Simulation summary

Calculations on Pca2_1 Hf0.5Zr0.5O2:(Gd,Si) with 12.5% Gd and 6.25% Si on the cation sublattice and 3.12% charge-compensating V_O on the O sublattice (stress-free, one quasi-random Hf13Zr13Gd4Si2O62 cell, single domain, axis 1 the long one and 3 along the polarization as counted from fluorite) with r²SCAN+rVV10 (remark: a more distorted form of the stress-free polar phase is lower) yield a clamped-ion piezoelectric coefficient e33 of 0.49 C/m2, an internal-relaxation part of the piezoelectric stress coefficient e33 of -1.59 C/m2 and a clamped-ion elastic constant C33 of 425 GPa.